First-principles data

stannite Ag₂ZnSiSe₄, -1.5% (001) biaxial strain; HSE06; calculated energy gap 1.43 eV
Ba1 Sn2 Te3 (P-3m1, No. 164), P3m1 atomic arrangement with 33% mixed pairs; r²SCAN0; calculated energy gap 1.71 eV